At the r²SCAN+rVV10 level, the reaction [C5H7O2]* + MoOF4 → F* + [C5H7O2]MoOF3* at a full inhibitor layer of acetylacetone (enol) (bound by Hacac + OH* → C5H7O2* + H2O; 3.6 per nm²) on amorphous Al$_2$O$_3$ surface bearing 7.2 OH groups per nm² (1.11 nm² cell) (remark: one patch of a glass that a learned potential made; the slab has a lower form) shows a Bader charge of the reacting Al atom at the transition state of 2.60 e.